Calculated properties

clean Ta(110) surface, Si atom (bonded to 4 Ta of the surface) of reacted Si2Cl6 (split into ClSi (on Ta), 5 × Cl (on Ta) and Si (on Ta)), surface concentration Γ = 0.81 nm⁻² / r2SCAN+rVV10 (remark: other products may be lower) / distance from Si to the nearest surface Ta atom: 2.44 Å / largest Si(adsorbate)–Ta(surface) bond distance: 2.77 Å / height h above the top non-H atom of the adsorbate-free slab: 1.7 Å